First-principles data

formula; system; theory; remark; equilibrium charge state at EF = E_VBM of monolayer WS₂ [e]; ground-state defect charge q with εF at the monolayer WS₂ conduction-band minimum [e]
O vacancy with 2 La in place of 2 Hf beside it near the interface of amorphous HfO2 on monolayer WS2; 1.1 Å deep in a-HfO₂, measured from interface 1; HSE06+D3(BJ); "one site in one model; shallow levels aren't counted; a nearby site is lower; a lower state of another sort isn't counted"; 2; 0.00